Formula, Symmetry, Case, Functional, Remark, Result
WSSe, "Pnnm, No. 58", "neutral Se on the W site (SeW), relative to the pure elements, supercell of 24 atoms", PET-OMat-S+D3(BJ) (machine-learned potential), -, ΔE_f 5.1 eV
(100)-oriented Nb₂Ni surface, "I4/mcm, No. 140", slab thickness = 12.3 Å, r2SCAN+rVV10, -, vacuum work function 3.7 eV
Ta3HfO8, Pmmm, -, DFT (r2SCAN), -, density ρ 9.814 g/cc; mean nearest-neighbour distance 2.026 Å; cell parameter a 2.997 Å; b 6.884 Å; cell length c 6.967 Å; average distance between Ta and its 6 nearest neighbours 2.058 Å
(110)-oriented PtIn₅ surface, "I4/mcm, No. 140", slab thickness = 3.5 Å, DFT (r2SCAN), -, E_surf 0.6 J m⁻²
V₂Te₃, "R3̄, No. 148", -, HISS, not the ground state, calculated bandgap energy 0.0 eV
(0001)-oriented Zn₄Al₃ surface, "P6₃/m, No. 176", slab thickness = 4.6 Å, hybrid DFT (HSE06), -, vacuum work function 4.2 eV
Cs₂OsO₂Cl₄, "I4/mmm, No. 139", -, hybrid DFT (HSE06), -, cell parameter a 7.384 Å; cell length c 10.10 Å; density ρ 3.799 g/cc; mean nearest-neighbour distance 2.447 Å; minimum atomic pair distance r_min 1.721 Å
RuZnSn₄, "I4/mcm, No. 140", "neutral Zn on the Ru site (ZnRu), relative to the pure elements, supercell of 24 atoms", DFT (PBEsol), -, ΔE_f 2.6 eV
beta-B₃Si, -, "Fe-for-Si substitution (FeSi) (site 1 of 2), 1 out of 8", DFT (PBEsol), -, net magnetic moment of the simulation cell (spin only) 2 μB; maximum atom-resolved spin moment 1.981 μB
BaCu₃O₄, "Cmmm, No. 65", -, DFT (PBEsol), -, density of states within about 0.4 eV of the Fermi energy 0.330 states/eV per atom; near-E_F spin polarization 4.92 %; maximum atom-resolved spin moment 0.206 μB
Sc₄Ru₂NiGa, "R3̄m, No. 166", "neutral missing Ga atom (VGa), supercell of 32 atoms", DFT (r2SCAN), -, largest atomic shift in the host crystal 0.095 Å
Zr₃TaSe₈, -, "neutral missing Zr atom (VZr) (site 2 of 2) in a sheet, relative to the pure elements, supercell of 36 atoms", r2SCAN+D3(BJ), -, ΔE_f 6.3 eV
TaNbWCo₉, "C2, No. 5", "vanadium-for-Nb substitution, 1 out of 4", DFT (r2SCAN), -, substitution energy E_sub 0.1 eV
Ag4TaNb3O12, Im-3m, -, MS1, -, harmonic mean of the directional hole effective masses 1.605 m_0
(010)-oriented K₂N₂Cl surface, "C2/m, No. 12", slab thickness = 12.6 Å, hybrid DFT (HSE06), -, density of states within about 0.2 eV of the Fermi energy 0.360 states/eV per atom
ordered GaTe₀.₅Se₀.₅, "P6₃mc, No. 186", "two-dimensional (2D) nanosheet, layer count 3", r2SCAN+D3(BJ), doubtful, average electron effective mass 0.16 m_0
CaMgY₂, -, "(110) slab, film thickness ~8 Å, plane indexed on the ordered lattice, Sr replacing the outermost Ca atoms", DFT (PBEsol), -, mean nearest-neighbour distance 3.265 Å; distance between the outermost atomic planes 6.152 Å; distance from a substituted site to the nearest host atom in the film 3.787 Å
PbBiPO5, P-1, -, DFT (r2SCAN), -, calculated largest energy gap near the Fermi level 3.900 eV; calculated E_gap (HOMO-LUMO) 3.900 eV
Nb₂Se₃, "P3m1, No. 156", "two-dimensional (2D) nanosheet, 1L", HSE06+D3(BJ), doubtful: it includes the strain energy of another functional's geometry, ΔH_f -0.9 eV/atom
HgSe, -, "neutral Se vacancy in a sheet, 32-atom cell, Hg-rich", DFT (r2SCAN), -, ΔE_f 0.8 eV
MgPb7S8, C2/m, -, PET-OMAD-S (machine-learned potential), -, ΔH_f -0.6 eV/atom
(100)-oriented YInGaN₃ surface, "P2₁, No. 4", slab thickness = 10.6 Å, HSEsol, -, electron affinity (EA) 4.1 eV
(100)-oriented HfGeO₄ surface, "P4̄2₁m, No. 113", slab thickness = 9.2 Å, TASK, -, E_vac − E_VBM 7.7 eV
PdP3, Im-3, "S substituting for P, 1 in 24", r2SCAN+rVV10, -, substitution energy E_sub 0.4 eV